With r2SCAN meta-GGA, we obtain for MnCo2Al3 (space group P4/mmm) a percentage change in lattice constant a for a volume change of 1% of 0.35 and a percent c-axis strain at 1% volumetric strain of 0.29.